Simulation summary

At the HSE06 level, a (010)-oriented SrGaTaO₅ surface (C2/c) (9.2 Å thick) shows a calculated E_g^dir of 3.090 eV.
According to vdW-DF2, the Ga_Cd defect (site 3 of 3) in MgCd₆Te₇ (Cm) (site fraction 1/12) (remark: doubtful: it includes the strain energy of another functional's geometry) has a substitution energy E_sub of 0.7 eV.